Calculated properties

α-quartz SiO2(10-10) with a vicinal silanol density of 7.6 nm⁻², etch step (*O)3SiF + HF(g) → (*O)2SiF2 + *OH (HF breaking the Si-O back bond), 1.31 nm² cell; rev-vdW-DF2//r2SCAN+rVV10 (remark: r2SCAN+rVV10 missed its lab check on barriers; a lower path may exist); forward barrier from the adsorbed state: 1.74 eV; TS energy relative to isolated reactants: 1.09 eV; Ea (reverse): 1.43 eV
unpassivated, adsorbate-free Ge(001) surface, 2×1, reaction SbH3(g) → SbH2* + H* (dissociative adsorption) at the two atoms of one dimer (bare Ge and bare Ge), 2.56 nm² cell; r2SCAN+rVV10 (remark: this method missed its lab check on barriers; a barrierless path may exist); Ea (relative to the adsorbed state): 0.61 eV; ETS relative to separated reactants: -0.22 eV; energy barrier of the reverse step: 1.76 eV